We ran LDA on MgScZr [No. 107] and found that its E_form is -0.05 eV/atom. We ran PBE+U on Ag3GdSi2 [No. 74] and found that its E_form is -0.10 eV/atom. We ran PBEsol on Al2Pd5Y [No. 139] and found that its E_form is -0.95 eV/atom. We ran optPBE-vdW on B4NP2Sb [No. 6] (remark: doubtful: it includes the strain energy of another functional's geometry) and found that its E_form is 0.15 eV/atom. We ran HSE06 on FeMg4STe4 [No. 82] (remark: doubtful: it includes the strain energy of another functional's geometry) and found that its E_form is -0.98 eV/atom. When Ge2LiP3 [No. 8] is calculated with PBEsol+D3(BJ) (remark: doubtful: it includes the strain energy of another functional's geometry), the E_form is -0.06 eV/atom. When MgSeTeZn [No. 160] is calculated with AM05, the E_form is -0.63 eV/atom. When HfMo2VN4 [Cm] is calculated with PBEsol, the E_form is -0.92 eV/atom.